Simulation summary

compound & theory & remark & result \\
\hline
single Ta adatom at a densely packed step edge of Nb(110) & RPBE & the same calculation in r2SCAN+rVV10 missed its lab check on barriers; the slab's magnetism may be an artefact & hopping barrier on the upper terrace 0.328 eV; hopping barrier along the step's foot 0.448 eV; barrier for descending the step by a hop, from its upper edge 1.719 eV; Ehrlich-Schwoebel barrier by a hop (descent saddle less terrace saddle) 1.211 eV; barrier for descending the step by exchange, from its upper edge 0.271 eV; Ehrlich-Schwoebel barrier by exchange (descent saddle less terrace saddle) -0.237 eV \\
Ni monomer at an A step (square microfacet) on Os(0001) & RPBE & the same calculation in r2SCAN+rVV10 missed its lab check on barriers & hopping barrier on the upper terrace 0.347 eV; hopping barrier along the step's foot 0.851 eV; barrier for descending the step by a hop, from its upper edge 0.452 eV; Ehrlich-Schwoebel barrier by a hop (descent saddle less terrace saddle) 0.001 eV \\
Fe monomer at an A step (square microfacet) on Au(111) & RPBE & the same calculation in r2SCAN+rVV10 missed its lab check on barriers; the adatom is metastable, as it's lower once it enters or rearranges the surface & hopping barrier on the upper terrace 0.119 eV; hopping barrier along the step's foot 0.536 eV; barrier for descending the step by a hop, from its upper edge 0.456 eV; Ehrlich-Schwoebel barrier by a hop (descent saddle less terrace saddle) 0.290 eV; barrier for descending the step by exchange, from its upper edge 0.003 eV; Ehrlich-Schwoebel barrier by exchange (descent saddle less terrace saddle) -0.163 eV \\
a single In adatom at a close-packed step of Al(100) & r²SCAN+rVV10 & this method missed its lab check on barriers & hopping barrier on the upper terrace 0.305 eV; hopping barrier along the step's foot 0.159 eV; barrier for descending the step by a hop, from its upper edge 0.566 eV; Ehrlich-Schwoebel barrier by a hop (descent saddle less terrace saddle) 0.225 eV; barrier for descending the step by exchange, from its upper edge 0.775 eV; Ehrlich-Schwoebel barrier by exchange (descent saddle less terrace saddle) 0.433 eV \\
single Al adatom at a densely packed step edge of W(110) & r²SCAN+rVV10 & this method missed its lab check on barriers; the slab's magnetism may be an artefact & hopping barrier on the upper terrace 0.622 eV; hopping barrier along the step's foot 0.557 eV; barrier for descending the step by a hop, from its upper edge 0.978 eV; Ehrlich-Schwoebel barrier by a hop (descent saddle less terrace saddle) 0.524 eV \\
Pd monomer at an A step (square microfacet) on Pt(111) & r²SCAN+rVV10 & this method missed its lab check on barriers; the slab's magnetism may be an artefact & hopping barrier on the upper terrace 0.229 eV; hopping barrier along the step's foot 0.650 eV; barrier for descending the step by a hop, from its upper edge 0.541 eV; Ehrlich-Schwoebel barrier by a hop (descent saddle less terrace saddle) 0.177 eV; barrier for descending the step by exchange, from its upper edge 0.623 eV; Ehrlich-Schwoebel barrier by exchange (descent saddle less terrace saddle) 0.259 eV \\
Cu monomer at an A step (square microfacet) on Re(0001) & PBEsol & the same calculation in r2SCAN+rVV10 missed its lab check on barriers & hopping barrier on the upper terrace 0.185 eV; hopping barrier along the step's foot 0.653 eV; barrier for descending the step by a hop, from its upper edge 0.390 eV; Ehrlich-Schwoebel barrier by a hop (descent saddle less terrace saddle) 0.276 eV; barrier for descending the step by exchange, from its upper edge 0.853 eV; Ehrlich-Schwoebel barrier by exchange (descent saddle less terrace saddle) 0.739 eV \\
lone Zn adatom on stepped Ir(111) at the B step (triangular microfacet) & r²SCAN+rVV10 & this method missed its lab check on barriers; the program warned about an electronic state & hopping barrier on the upper terrace 0.162 eV; hopping barrier along the step's foot 0.300 eV; Ehrlich-Schwoebel barrier by a hop (descent saddle less terrace saddle) 0.038 eV \\